{"compound": "Ru_2 on unpassivated Si(100) p(2×2) (buckled-dimer reconstruction)", "system": "lowest energy found, reactions with the surface allowed", "method": "DFT-PBEsol", "remark": "the same calculation in r2SCAN+rVV10 missed its lab check; it reacts with the surface, and a lower structure may well be missing", "per-atom dissociation energy of the supported cluster into isolated adatoms [eV]": 0.77, "energy per atom relative to the bulk metal [eV]": 0.89, "mean adsorption energy per atom relative to free atoms (positive = exothermic) [eV]": 6.88}
{"compound": "a 2-atom Al cluster on hydroxylated α-Al2O3(0001), with 15.3 bridging OH per nm²", "system": "lowest form found, unreacted with the surface", "method": "rev-vdW-DF2", "remark": "the same calculation in r2SCAN+rVV10 missed its lab check", "per-atom dissociation energy of the supported cluster into isolated adatoms [eV]": 0.23, "reaction energy for cluster(N) → cluster(N−1) + isolated adatom, all adsorbed [eV]": 0.47, "energy per atom relative to the bulk metal [eV]": 1.89, "mean adsorption energy per atom relative to free atoms (positive = exothermic) [eV]": 1.46}
{"compound": "4-atom Mo nucleus on a Cu(111) substrate", "system": "putative global minimum, unreacted with the surface", "method": "r²SCAN+rVV10", "remark": "this method missed its lab check", "per-atom dissociation energy of the supported cluster into isolated adatoms [eV]": 1.42, "reaction energy for cluster(N) → cluster(N−1) + isolated adatom, all adsorbed [eV]": 1.87, "energy per atom relative to the bulk metal [eV]": 2.03, "mean adsorption energy per atom relative to free atoms (positive = exothermic) [eV]": 3.96, "fragmentation energy into adsorbed clusters of 2 and 2 atoms [eV]": 1.65}
{"compound": "5-atom Mo nucleus on a Rh(111) substrate", "system": "putative global minimum, unreacted with the surface", "method": "RPBE", "remark": "the same calculation in r2SCAN+rVV10 missed its lab check", "per-atom dissociation energy of the supported cluster into isolated adatoms [eV]": 0.37, "energy per atom relative to the bulk metal [eV]": 0.94, "mean adsorption energy per atom relative to free atoms (positive = exothermic) [eV]": 4.71, "fragmentation energy into adsorbed clusters of 3 and 2 atoms [eV]": 0.94}
{"compound": "cobalt cluster (n = 3) on a bare GaN(10-10) substrate", "system": "putative global minimum, unreacted with the surface", "method": "r²SCAN+rVV10", "remark": "this method missed its lab check; a much lower form may have been missed", "per-atom dissociation energy of the supported cluster into isolated adatoms [eV]": 0.56, "reaction energy for cluster(N) → cluster(N−1) + isolated adatom, all adsorbed [eV]": 0.80, "mean adsorption energy per atom relative to free atoms (positive = exothermic) [eV]": 3.36}
{"compound": "Pd_5 cluster on graphene", "system": "putative global minimum, unreacted with the surface", "method": "DFT-PBEsol", "remark": "the same calculation in r2SCAN+rVV10 missed its lab check", "per-atom dissociation energy of the supported cluster into isolated adatoms [eV]": 0.94, "reaction energy for cluster(N) → cluster(N−1) + isolated adatom, all adsorbed [eV]": 1.50, "energy per atom relative to the bulk metal [eV]": 1.97, "mean adsorption energy per atom relative to free atoms (positive = exothermic) [eV]": 2.48, "fragmentation energy into adsorbed clusters of 3 and 2 atoms [eV]": 2.49}
{"compound": "6-atom Cu cluster on the TiN(111) surface terminated with a monolayer of NH substituting for the next N layer", "system": "putative global minimum, unreacted with the surface", "method": "RPBE", "remark": "the same calculation in r2SCAN+rVV10 missed its lab check; an idealized termination", "per-atom dissociation energy of the supported cluster into isolated adatoms [eV]": 0.68, "reaction energy for cluster(N) → cluster(N−1) + isolated adatom, all adsorbed [eV]": 0.59, "energy per atom relative to the bulk metal [eV]": 1.34, "mean adsorption energy per atom relative to free atoms (positive = exothermic) [eV]": 1.70, "fragmentation energy into adsorbed clusters of 4 and 2 atoms [eV]": 1.55, "fragmentation energy into adsorbed clusters of 3 and 3 atoms [eV]": 0.72}
{"compound": "Sb_6 cluster on an h-BN monolayer", "system": "putative global minimum, unreacted with the surface", "method": "rev-vdW-DF2", "remark": "the same calculation in r2SCAN+rVV10 missed its lab check", "per-atom dissociation energy of the supported cluster into isolated adatoms [eV]": 2.31, "reaction energy for cluster(N) → cluster(N−1) + isolated adatom, all adsorbed [eV]": 2.83, "mean adsorption energy per atom relative to free atoms (positive = exothermic) [eV]": 2.48, "fragmentation energy into adsorbed clusters of 4 and 2 atoms [eV]": 1.13, "fragmentation energy into adsorbed clusters of 3 and 3 atoms [eV]": 2.63}
{"compound": "supported Sn_5 cluster on a single layer of MoS2", "system": "putative global minimum, unreacted with the surface", "method": "rev-vdW-DF2", "remark": "the same calculation in r2SCAN+rVV10 missed its lab check", "per-atom dissociation energy of the supported cluster into isolated adatoms [eV]": 1.44, "reaction energy for cluster(N) → cluster(N−1) + isolated adatom, all adsorbed [eV]": 1.88, "fragmentation energy into adsorbed clusters of 3 and 2 atoms [eV]": 2.15}
{"compound": "Mo_n (n = 5) on O-precovered Ru(0001) (¼ ML O in hcp hollows, 2×2 periodicity)", "system": "putative global minimum, unreacted with the surface", "method": "DFT-PBEsol", "remark": "the same calculation in r2SCAN+rVV10 missed its lab check; a larger cell may hold a lower, longer shape; rests on an intact structure that is metastable against reacting with the surface", "per-atom dissociation energy of the supported cluster into isolated adatoms [eV]": 0.89, "reaction energy for cluster(N) → cluster(N−1) + isolated adatom, all adsorbed [eV]": 1.28, "energy per atom relative to the bulk metal [eV]": 1.45, "mean adsorption energy per atom relative to free atoms (positive = exothermic) [eV]": 5.67, "fragmentation energy into adsorbed clusters of 3 and 2 atoms [eV]": 1.29}
{"compound": "5-atom Sb nucleus on a Mo(110) substrate", "system": "putative global minimum, unreacted with the surface", "method": "DFT-PBEsol", "remark": "the same calculation in r2SCAN+rVV10 missed its lab check; a much lower form may have been missed; a larger cell may hold a lower, longer shape", "per-atom dissociation energy of the supported cluster into isolated adatoms [eV]": -0.15, "reaction energy for cluster(N) → cluster(N−1) + isolated adatom, all adsorbed [eV]": 0.01, "mean adsorption energy per atom relative to free atoms (positive = exothermic) [eV]": 4.88, "fragmentation energy into adsorbed clusters of 3 and 2 atoms [eV]": -0.27}
{"compound": "iridium cluster (n = 2) on a bare NiAl(110) substrate", "system": "putative global minimum, unreacted with the surface", "method": "r²SCAN+rVV10", "remark": "this method missed its lab check", "per-atom dissociation energy of the supported cluster into isolated adatoms [eV]": 0.22, "reaction energy for cluster(N) → cluster(N−1) + isolated adatom, all adsorbed [eV]": 0.44, "energy per atom relative to the bulk metal [eV]": 1.66, "mean adsorption energy per atom relative to free atoms (positive = exothermic) [eV]": 5.92}
{"compound": "rhodium cluster (n = 4) on a bare MgO(100) substrate", "system": "putative global minimum, unreacted with the surface", "method": "HSE06+D3(BJ)//r²SCAN+rVV10", "remark": "the same calculation in r2SCAN+rVV10 missed its lab check", "per-atom dissociation energy of the supported cluster into isolated adatoms [eV]": 1.27, "mean adsorption energy per atom relative to free atoms (positive = exothermic) [eV]": 2.73, "fragmentation energy into adsorbed clusters of 2 and 2 atoms [eV]": 2.50}
{"compound": "Mo_6 on θ-TaN(0001) terminated by 1 ML NH at the next N sites", "system": "putative global minimum, unreacted with the surface", "method": "DFT-PBEsol", "remark": "the same calculation in r2SCAN+rVV10 missed its lab check; a larger cell may hold a lower, longer shape; rests on an intact structure that is metastable against reacting with the surface; an idealized termination", "per-atom dissociation energy of the supported cluster into isolated adatoms [eV]": 1.02, "energy per atom relative to the bulk metal [eV]": 2.40, "mean adsorption energy per atom relative to free atoms (positive = exothermic) [eV]": 4.72, "fragmentation energy into adsorbed clusters of 4 and 2 atoms [eV]": 1.80, "fragmentation energy into adsorbed clusters of 3 and 3 atoms [eV]": 1.68}
{"compound": "5-atom Ru nucleus on a W(110) substrate", "system": "putative global minimum, unreacted with the surface", "method": "RPBE", "remark": "the same calculation in r2SCAN+rVV10 missed its lab check", "per-atom dissociation energy of the supported cluster into isolated adatoms [eV]": 0.01, "reaction energy for cluster(N) → cluster(N−1) + isolated adatom, all adsorbed [eV]": 0.00, "energy per atom relative to the bulk metal [eV]": -0.16, "mean adsorption energy per atom relative to free atoms (positive = exothermic) [eV]": 6.14, "fragmentation energy into adsorbed clusters of 3 and 2 atoms [eV]": 0.24}
{"compound": "2-atom Ru nucleus on a Ti(0001) substrate", "system": "putative global minimum, unreacted with the surface", "method": "RPBE", "remark": "the same calculation in r2SCAN+rVV10 missed its lab check; the slab's magnetism may be an artefact", "per-atom dissociation energy of the supported cluster into isolated adatoms [eV]": -0.07, "reaction energy for cluster(N) → cluster(N−1) + isolated adatom, all adsorbed [eV]": -0.13, "energy per atom relative to the bulk metal [eV]": -0.33, "mean adsorption energy per atom relative to free atoms (positive = exothermic) [eV]": 6.30}
{"compound": "In cluster (n = 4) deposited on α-cristobalite SiO2(101) with 4.9 Q³ (single) silanols per nm²", "system": "putative global minimum, unreacted with the surface", "method": "HSE06+D3(BJ)//r²SCAN+rVV10", "remark": "the same calculation in r2SCAN+rVV10 missed its lab check; a larger cell may hold a lower, longer shape; the flat form isn't level", "per-atom dissociation energy of the supported cluster into isolated adatoms [eV]": 0.77, "mean adsorption energy per atom relative to free atoms (positive = exothermic) [eV]": 1.53, "fragmentation energy into adsorbed clusters of 2 and 2 atoms [eV]": 1.57}
{"compound": "2-atom Cu cluster on bare Si0.5Ge0.5(100), with buckled dimers (p(2×2))", "system": "putative global minimum, unreacted with the surface", "method": "r²SCAN+rVV10", "remark": "this method missed its lab check", "per-atom dissociation energy of the supported cluster into isolated adatoms [eV]": 0.27, "reaction energy for cluster(N) → cluster(N−1) + isolated adatom, all adsorbed [eV]": 0.53, "energy per atom relative to the bulk metal [eV]": 0.79, "mean adsorption energy per atom relative to free atoms (positive = exothermic) [eV]": 3.34}
{"compound": "zinc cluster (n = 2) on a bare AlN(10-10) substrate", "system": "putative global minimum, unreacted with the surface", "method": "r²SCAN+rVV10", "remark": "this method missed its lab check", "per-atom dissociation energy of the supported cluster into isolated adatoms [eV]": -0.02, "reaction energy for cluster(N) → cluster(N−1) + isolated adatom, all adsorbed [eV]": -0.05, "energy per atom relative to the bulk metal [eV]": 0.63, "mean adsorption energy per atom relative to free atoms (positive = exothermic) [eV]": 1.05}
{"compound": "6-atom W cluster on the bare m-HfO2(-111) surface", "system": "putative global minimum, unreacted with the surface", "method": "DFT-PBEsol", "remark": "the same calculation in r2SCAN+rVV10 missed its lab check; rests on an intact structure that is metastable against reacting with the surface", "per-atom dissociation energy of the supported cluster into isolated adatoms [eV]": 3.52, "reaction energy for cluster(N) → cluster(N−1) + isolated adatom, all adsorbed [eV]": 4.29, "fragmentation energy into adsorbed clusters of 4 and 2 atoms [eV]": 4.88, "fragmentation energy into adsorbed clusters of 3 and 3 atoms [eV]": 5.56}
{"compound": "Rh6 cluster adsorbed on clean alpha-MoO3(010)", "system": "putative global minimum, unreacted with the surface", "method": "HSE06+D3(BJ)//r²SCAN+rVV10", "remark": "the same calculation in r2SCAN+rVV10 missed its lab check; an atom lies within the surface; the program warned about an electronic state", "per-atom dissociation energy of the supported cluster into isolated adatoms [eV]": 0.25, "mean adsorption energy per atom relative to free atoms (positive = exothermic) [eV]": 3.15, "fragmentation energy into adsorbed clusters of 4 and 2 atoms [eV]": 0.22}
{"compound": "adsorbed Mo5 cluster on the basal plane of monolayer 1T-PtSe2", "system": "putative global minimum, unreacted with the surface", "method": "DFT-PBEsol", "remark": "the same calculation in r2SCAN+rVV10 missed its lab check; rests on an intact structure that is metastable against reacting with the surface; the program warned about an electronic state", "per-atom dissociation energy of the supported cluster into isolated adatoms [eV]": 1.93, "reaction energy for cluster(N) → cluster(N−1) + isolated adatom, all adsorbed [eV]": 2.71}
{"compound": "supported Ag_2 cluster on a single layer of WSe2", "system": "putative global minimum, unreacted with the surface", "method": "DFT-PBEsol", "remark": "the same calculation in r2SCAN+rVV10 missed its lab check", "per-atom dissociation energy of the supported cluster into isolated adatoms [eV]": 0.61, "reaction energy for cluster(N) → cluster(N−1) + isolated adatom, all adsorbed [eV]": 1.21, "energy per atom relative to the bulk metal [eV]": 1.79, "mean adsorption energy per atom relative to free atoms (positive = exothermic) [eV]": 1.30}
{"compound": "Cu_6 adsorbed on pristine rutile TiO2(110)", "system": "putative global minimum, unreacted with the surface", "method": "r²SCAN+rVV10", "remark": "this method missed its lab check; depends on the slab's thickness", "per-atom dissociation energy of the supported cluster into isolated adatoms [eV]": 0.77, "reaction energy for cluster(N) → cluster(N−1) + isolated adatom, all adsorbed [eV]": 0.63, "energy per atom relative to the bulk metal [eV]": 1.26, "mean adsorption energy per atom relative to free atoms (positive = exothermic) [eV]": 2.87, "fragmentation energy into adsorbed clusters of 4 and 2 atoms [eV]": 1.38, "fragmentation energy into adsorbed clusters of 3 and 3 atoms [eV]": 1.46}
{"compound": "Rh cluster of 3 atoms on β-Si3N4(10-10) carrying 4.5 NH2/nm² and 4.5 NH/nm²", "system": "putative global minimum, unreacted with the surface", "method": "r²SCAN+rVV10", "remark": "this method missed its lab check; an atom lies within the surface; may include a change of the surface itself; the flat form isn't level", "per-atom dissociation energy of the supported cluster into isolated adatoms [eV]": 0.92, "reaction energy for cluster(N) → cluster(N−1) + isolated adatom, all adsorbed [eV]": 1.99}
{"compound": "cluster of 2 iridium atoms on a bare (10-10)-oriented wurtzite ZnO substrate", "system": "putative global minimum, unreacted with the surface", "method": "r²SCAN+rVV10", "remark": "this method missed its lab check; rests on an intact structure that is metastable against reacting with the surface", "per-atom dissociation energy of the supported cluster into isolated adatoms [eV]": 1.31, "reaction energy for cluster(N) → cluster(N−1) + isolated adatom, all adsorbed [eV]": 2.62, "energy per atom relative to the bulk metal [eV]": 3.51, "mean adsorption energy per atom relative to free atoms (positive = exothermic) [eV]": 4.07}
{"compound": "3-atom Mo nucleus on a Co(0001) substrate", "system": "putative global minimum, unreacted with the surface", "method": "r²SCAN+rVV10", "remark": "this method missed its lab check", "per-atom dissociation energy of the supported cluster into isolated adatoms [eV]": 0.94, "reaction energy for cluster(N) → cluster(N−1) + isolated adatom, all adsorbed [eV]": 1.47, "energy per atom relative to the bulk metal [eV]": 1.66, "mean adsorption energy per atom relative to free atoms (positive = exothermic) [eV]": 4.33}
{"compound": "gold cluster (n = 6) on a bare GaAs(110) substrate", "system": "putative global minimum, unreacted with the surface", "method": "DFT-PBEsol", "remark": "the same calculation in r2SCAN+rVV10 missed its lab check; the flat form isn't level", "per-atom dissociation energy of the supported cluster into isolated adatoms [eV]": 0.65, "energy per atom relative to the bulk metal [eV]": 0.58, "mean adsorption energy per atom relative to free atoms (positive = exothermic) [eV]": 3.16, "fragmentation energy into adsorbed clusters of 4 and 2 atoms [eV]": 0.58, "fragmentation energy into adsorbed clusters of 3 and 3 atoms [eV]": 0.23}